formula, system, method, result
the gas-phase protolysis MoHCp2I + HI → MoCp2I2 + H2, -, ωB97X-D3(BJ), Mo-I distance (new bond in the first product) 2.76 Å; Mo-I Mayer bond order (new bond in the first product) 0.99; Hirshfeld charge on the Mo in the first product 0.42 e; H-H distance (new bond in the second product) 0.76 Å; H-H Mayer bond order (new bond in the second product) 1.00
"entrance-channel complex of gas-phase protonolysis, MoO₂I₂ + CH₃CH(CH₃)OH → MoO₂(CH₃CH(CH₃)O)I + HI", singlet state, ωB97X-D3(BJ), Mo-I distance (bond that the reaction breaks) 2.65 Å; Mo-I Mayer bond order (bond that the reaction breaks) 0.99; H-O distance (bond that the reaction breaks) 0.97 Å; H-O Mayer bond order (bond that the reaction breaks) 0.93; Mo-O distance (bond that the reaction forms) 2.35 Å; Mo-O Mayer bond order (bond that the reaction forms) 0.23
an intermediate of the gas-phase ligand exchange MoO2I2 + Al(N(CH3)2)3 → MoO2(N(CH3)2)I + Al(N(CH3)2)2I, "singlet, with both the old and the new bonds", ωB97X-D3(BJ), Mo-I distance (bond that the reaction breaks) 2.83 Å; Mo-I Mayer bond order (bond that the reaction breaks) 0.75; Al-N distance (bond that the reaction breaks) 1.96 Å; Al-N Mayer bond order (bond that the reaction breaks) 0.58; Mo-N distance (bond that the reaction forms) 2.15 Å; Mo-N Mayer bond order (bond that the reaction forms) 0.62